First-principles data

Sc3FeSi3 [C2/m], (20-1) surface, ending in Sc over Sc2Si / r²SCAN / surface formation energy: 1.25 J/m2
Sc4In2O9 [P-3c1], indium-site dysprosium, at the allowed chemical potentials that minimize its formation energy / r²SCAN with HSE06 band edges (remark: further charges may be stable) / midgap formation energy: 0.14 eV
Ba2Y(CO3)2F3 [Pbcn], hydrogen in an interstitial position, at the allowed chemical potentials that minimize its formation energy / r²SCAN with HSE06 band edges / midgap formation energy: 1.92 eV
Sr2ZnN2 [I4/mmm], strontium antisite on the zinc site / r²SCAN with HSE06 band edges / unpaired electron count at charge +1: 1 / unpaired electron count at charge 0: 0.00
C54 TiGe2 [Fddd], dilute Fe impurity / r²SCAN (remark: it replaces Ge; with a chemical potential of 0.0 eV for the replaced atom) / ΔH_sol (elemental solute reference): 1.03 eV
CsAgCl2 [Cmcm], chlorine-site oxygen, growth environment most conducive to this defect, lattice site 4c (0, 0.72, 0.25) / r²SCAN+rVV10 with HSE06 band edges (remark: further charges may be stable) / midgap formation energy: 1.16 eV
BaSrMnWO6 [F-43m], (100) surface, ending in MnWO4 over O, from the bulk band edges / r²SCAN+U / electron affinity χ: 2.91 eV
YSnF7 [P21/c], Tm on Y's site, in the growth that favours it most / r²SCAN with HSE06 band edges (remark: further charges may be stable) / charge-state 0 formation energy (E_F at the VB maximum): 0.13 eV
MnFe4B2P [I4/mcm], neutral manganese vacancy, at the Mn-rich extreme / r²SCAN / formation enthalpy: 1.37 eV
C5H6N3NaO7 [P21/m], (011) face, terminated by a half layer of H over O, a half layer of H and Na, from the bulk band edges / HSE06 / ionisation energy: 6.72 eV
Zr3TiO8 [I-42m], Ti on Zr's site, site 4d at 0 0.5 0.25 / r²SCAN with HSE06 band edges (remark: further charges may be stable) / ε(+3/+2) − E_v: 0.82 eV / E_c − ε(+3/+2): 4.31 eV / ε(+2/0) − E_v: 0.90 eV / E_c − ε(+2/0): 4.23 eV / ε(0/-1) − E_v: 4.25 eV / E_c − ε(0/-1): 0.88 eV
CaP2O6 [Cc], oxygen-site carbon, at (0.11, 0.1, 0.54), Wyckoff 4a / r²SCAN with HSE06 band edges / ε(-1/-2) − E_v: 5.12 eV / E_c − ε(-1/-2): 2.57 eV
Sr2Bi2Ti2OF2 [I4/mmm], neutral strontium vacancy, at the Sr-rich extreme / r²SCAN / formation enthalpy: 3.39 eV
Hf3GeO8 [I-42m], germanium self-interstitial, at the allowed chemical potentials that minimize its formation energy / r²SCAN with HSE06 band edges (remark: further charges may be stable) / charge-state -2 formation energy (E_F at the VB maximum): 15.88 eV
MgHgSn2As4 [I-4], tin-site manganese, Wyckoff 2b, (x, y, z) = (0, 0, 0.5) / r²SCAN+rVV10 with HSE06 band edges (remark: further charges may be stable) / unpaired electron count at charge 0: 3 / unpaired electron count at charge -1: 4
Eu(BH4)2 [Pbcn], (010) surface, ending in 2 H over Eu / r²SCAN / sphere-integrated magnetic moment of the topmost europium atoms: 6.75 Bohr magnetons
Cu2In2Se3S [C2], indium antisite on the copper site / HSE06 (remark: further charges may be stable) / ε(+2/+1) − E_v: 0.85 eV / E_c − ε(+2/+1): 0.03 eV / ε(+1/0) − E_v: 0.88 eV / E_c − ε(+1/0): 0.00 eV
BiGa2S4 [P4/nnc], N on S's site / HSE06 (remark: further charges may be stable) / ε(+1/-1) − E_v: 0.69 eV / E_c − ε(+1/-1): 2.61 eV
CuAlGeS4 [I-4] / r²SCAN with HSE06 band edges / p-type doping limit above the VBM: 0.68 eV / n-type pinning energy below the conduction band minimum: 1.17 eV
Bi3B5O12 [Pnma], oxygen-site chlorine, 4c lattice site at (0.34, 0.25, 0.15) in reduced coordinates / r²SCAN+rVV10 with HSE06 band edges / ε(+1/0) − E_v: 3.51 eV / E_c − ε(+1/0): 1.19 eV
ceria (CeO2) [Fm-3m], Sc on Ce's site next to a vacancy of O / HSE06 (remark: a lower state of Sc_Ce–v_O(0) may be missing) / total magnetization for charge state q = 0: 1 Bohr magnetons
BaSrAg2 [Amm2], (011) surface, ending in Ba over Ag and, on the other side, ending in Sr over Ag / r²SCAN / average surface energy of the two slab faces: 0.58 J/m2 / mean surface stress (f_xx + f_yy)/2 (tension positive): 0.7 N/m
BaGaSnH [P3m1], barium-site lanthanum, equilibrated with the crystal's decomposition phases / r²SCAN with HSE06 band edges / midgap formation energy: 0.62 eV
Nb3B3C [Cmcm], interchange of one B atom and one Nb atom, charge: 0 / r²SCAN / antisite pair formation energy (nearby sites): 9.99 eV